Simulation summary

beta-Nb2C, Sn replacing Nb, 1 out of 18 / MS-PBEl (remark: doubtful: the average over energy may be far from the value at the Fermi level itself, and can even change the other way) / density of states within about 0.4 eV of the Fermi level 0.452 states/eV per atom
monoclinic Ti3VO6 (titanium vanadium oxide) [Pm], neutral vacancy on the O sublattice (site 6 of 6), cell size N_atoms = 30 / r2SCAN / density of states within about 0.4 eV of the Fermi level 0.350 states/eV per atom / spin polarisation near the Fermi level -16.97 % / net spin moment of the cell 2.834 μB / largest spin moment on one atom 1.592 μB
TiNbGaAl [Pmmm] / PBEsol / density of states within about 0.4 eV of the Fermi level 0.557 states/eV per atom
hexagonal Ti5Ge3 (titanium germanide) [P6_3/mcm], Cu replacing Ge, 1 out of 12 / r2SCAN / density of states within about 0.4 eV of the Fermi level 0.694 states/eV per atom
Y4SnN2S [P-6m2] / LDA / density of states within about 0.4 eV of the Fermi level 0.328 states/eV per atom
orthorhombic Au-Ag compound AuAg2 [Immm] / PBEsol / density of states within about 0.4 eV of the Fermi level 0.269 states/eV per atom
orthorhombic Sc-Co-Ag compound Sc5Co2Ag [Fmmm], neutral vacancy on the Ag sublattice, cell size N_atoms = 32 / TASK / density of states within about 0.4 eV of the Fermi level 0.865 states/eV per atom
cubic Ta-Cr-Ru compound Ta2CrRu [Fm-3m] / r2SCAN / density of states within about 0.4 eV of the Fermi level 0.313 states/eV per atom
cubic Hf-Ti-Al compound HfTiAl4 [F-43m], Ga replacing Al, 1 out of 32 / r2SCAN / density of states within about 0.4 eV of the Fermi level 0.370 states/eV per atom
orthorhombic CuCoGaO4 (copper cobalt gallium oxide) [Imma], Pb replacing Co, 1 out of 4 / r2SCAN+rVV10 (remark: not the ground state) / density of states within about 0.4 eV of the Fermi level 0.276 states/eV per atom / spin polarisation near the Fermi level -84.41 % / net spin moment of the cell 15.07 μB / largest spin moment on one atom 2.756 μB
CuPS [Pnma], Te substituting for P, 1 in 8 / PBEsol / density of states within about 0.4 eV of the Fermi level 0.175 states/eV per atom
tetragonal Mg-Zr-Ga compound MgZrGa6 [P4/mmm] / HSE06 / density of states within about 0.4 eV of the Fermi level 0.308 states/eV per atom
rhombohedral Mn3GaC (manganese gallium carbide) [R-3m] / r2SCAN / density of states within about 0.4 eV of the Fermi level 0.486 states/eV per atom / spin polarisation near the Fermi level -32.80 % / largest spin moment on one atom 3.142 μB; vs measured: Mn3GaC (cubic, Pm-3m): ordered moment = 1.8 μB (for Mn, 4.2 K)
tetragonal HfNi2Si2 (hafnium nickel silicide) [P4/nmm] / HSE06 / density of states within about 0.4 eV of the Fermi level 0.315 states/eV per atom
orthorhombic CaCr2B6 (calcium chromium boride) [Immm], neutral antisite Ca on the Cr sublattice, cell size N_atoms = 27 / HSE06 / density of states within about 0.4 eV of the Fermi level 0.269 states/eV per atom
tetragonal Mg-Rh-Cu compound Mg4RhCu3 [P4/mmm], neutral antisite Mg on the Cu sublattice (site 1 of 3), cell size N_atoms = 32 / r2SCAN / density of states within about 0.4 eV of the Fermi level 0.372 states/eV per atom
tetragonal Rh-Ni compound Rh3Ni2 [I4/mmm], neutral vacancy on the Rh sublattice (next to 4 Ni and 8 Rh), cell size N_atoms = 25 / HSE12 (remark: doubtful: the cells may be in different spin or electronic states, so their differences needn't come from the stated change) / density of states within about 0.4 eV of the Fermi level 0.769 states/eV per atom
TiAl3-type Pd3In [I4/mmm] / HSE03 / density of states within about 0.4 eV of the Fermi level 0.313 states/eV per atom
tetragonal Hf-Fe-Co-Zn compound Hf8FeCoZn2 [I4/mmm] / GAM / density of states within about 0.4 eV of the Fermi level 0.918 states/eV per atom / spin polarisation near the Fermi level -19.42 % / largest spin moment on one atom 1.333 μB
tetragonal Sr-In-Bi compound SrInBi2 [P4/mmm], neutral vacancy on the In sublattice, cell size N_atoms = 32 / MS-PBEl / density of states within about 0.4 eV of the Fermi level 0.484 states/eV per atom
orthorhombic Mn2CoSi (manganese cobalt silicide) [Pmmm], Sb replacing Si, 1 out of 8 / r2SCAN (remark: doubtful) / density of states within about 0.4 eV of the Fermi level 0.445 states/eV per atom / spin polarisation near the Fermi level 88.49 % / net spin moment of the cell 25 μB / largest spin moment on one atom 3.384 μB
monoclinic Ga4Mn2MoTa5C4 [Cm], close dopant pair / r2SCAN / density of states within about 0.4 eV of the Fermi level 0.361 states/eV per atom / spin polarisation near the Fermi level -17.30 % / net spin moment of the cell 11.56 μB / largest spin moment on one atom 3.029 μB
monoclinic Sc-Ru-In compound Sc3Ru4In [C2/m] / TASK / density of states within about 0.4 eV of the Fermi level 0.752 states/eV per atom
LaYGeSe [R3m], neutral Se vacancy, 28-atom cell / HSE06 / density of states within about 0.4 eV of the Fermi level 0.239 states/eV per atom